Calculated properties

Calculations on elpasolite Cs2NaErF6 with r2SCAN yield a high-frequency relative permittivity of 2.23, an ionic dielectric constant of 5.17, a refraction index of 1.49, a Δn of 0.000, a normal-incidence reflectance below the band gap of 0.039 and an electronic polarizability αe of 12.6 Å³ per formula unit.
Calculations on monoclinic AlNbO4 with HSE06 yield a high-frequency relative permittivity of 3.72, a refraction index of 1.93, a Δn of 0.092, a normal-incidence reflectance below the band gap of 0.101 and an electronic polarizability αe of 8.01 Å³ per formula unit.
With HSE06, we obtain for CaTaAsO6 (P-31c) a high-frequency relative permittivity of 3.57, a refraction index of 1.89, a Δn of 0.269, a normal-incidence reflectance below the band gap of 0.095 and an electronic polarizability αe of 12.3 Å³ per formula unit.
Measurements on Y3Sc2Al3O12 (Ia-3d) find a refractive index of 1.86 (garnet, at 1060 nm). With HSE06, we obtain for Y3Sc2Al3O12 (Ia-3d) a high-frequency relative permittivity of 3.49, a refraction index of 1.87, a Δn of 0.000, a normal-incidence reflectance below the band gap of 0.092 and an electronic polarizability αe of 25.4 Å³ per formula unit.